First-principles data

r2SCAN+rVV10 run on tetragonal MgZnSe2(102) [No. 122], MgZnSe2-terminated, with MgZnSe2 beneath finished: average surface stress (f_xx + f_yy)/2 (positive in tension) = 0.2 N/m